Calculated properties

According to HSE06, a substitutional Fe impurity (Fe_{Ge}) in alpha-germanium (at the measured lattice, charge -2, spin 2, about D2d symmetry, nucleus: Ge with 1 Fe at 2.40 Å and 3 Ge at 2.44 to 2.45 Å, 2.4 Å from the atom with the most spin, mean of 4 alike) (remark: the isotropic part lacks core polarization) has a ⁷³Ge Fermi contact hyperfine interaction of -1.53 MHz and a ⁷³Ge axial hyperfine parameter b (defined by A∥ = a + 2b) of 0.17 MHz.
At the DD-PBE0 on HSE06 geometries level, the Si-N pair (Si_{Ge}–N_{O}) in rutile germanium dioxide (P42/mnm) (charge 0, spin 1/2, about C2v symmetry, nucleus: Ge with 6 O at 1.88 to 1.93 Å, 4.41 Å from the atom with the most spin) (remark: the isotropic part lacks core polarization) shows a ⁷³Ge Fermi contact hyperfine interaction of 1.15 MHz and a ⁷³Ge axial hyperfine parameter b (defined by A∥ = a + 2b) of 0.03 MHz.